DFT results

When Li₂SnO₃ (Cmc2₁) is calculated with GGA-PBEsol, the total (electronic + ionic) dielectric constant is 8.
We ran GGA-PBEsol on Y3In2N5 (Immm) (remark: doubtful) and found that its total (electronic + ionic) dielectric constant is 53.
We ran GGA-PBEsol on c-BN (+2% biaxial strain in the (111) plane, other dimensions held) and found that its total (electronic + ionic) dielectric constant is 7. Experiment gives unstrained BN (zincblende, F-43m) a static permittivity of 7.1.
When HfZr₂TiO₈ (C222) (-1.5% biaxial strain in the (010) plane) is calculated with GGA-PBEsol, the total (electronic + ionic) dielectric constant is 18.
We ran GGA-PBEsol on LiGaCl₃Br (P1) and found that its total (electronic + ionic) dielectric constant is 4.
We ran GGA-PBEsol on MgPbSSe (R3m) (remark: doubtful) and found that its total (electronic + ionic) dielectric constant is 39.
We ran GGA-PBEsol on MgCd₂Se₃ (P3m1) (remark: doubtful) and found that its total (electronic + ionic) dielectric constant is 10.
We ran GGA-PBEsol on BeZn3S4 (P-43m) and found that its total (electronic + ionic) dielectric constant is 9.
When CaSnN₂ (P4/nmm) is calculated with GGA-PBEsol (remark: doubtful), the total (electronic + ionic) dielectric constant is 88.
We ran GGA-PBEsol on InYAl₂N₄ (P3m1) (-3% biaxial strain in the (0001) plane) (remark: doubtful) and found that its total (electronic + ionic) dielectric constant is 12.
When vacancy-ordered double perovskite Rb₂PtCl₆ (Fm-3m) (+1% biaxial strain in the (001) plane) is calculated with GGA-PBEsol, the total (electronic + ionic) dielectric constant is 7.
We ran r²SCAN on β-BBO (BaB₂O₄) (+1% uniaxial strain along [0001]) and found that its total (electronic + ionic) dielectric constant is 8. When unstrained BaB2O4 (β, R3c) is measured, the static permittivity is 6.7 (single crystal, in the basal plane, unclamped).
When B2PAs (R3m) (-2.4% biaxial strain in the (10-10) plane) is calculated with GGA-PBEsol, the total (electronic + ionic) dielectric constant is 10.
We ran GGA-PBEsol on Ca2BiI (P3m1) and found that its total (electronic + ionic) dielectric constant is 10.
We ran GGA-PBEsol on BaSrO₄ (C2/m) and found that its total (electronic + ionic) dielectric constant is 16.
We ran GGA-PBEsol on LiHg₂AlSe₄ (I-4) (remark: doubtful) and found that its total (electronic + ionic) dielectric constant is 14.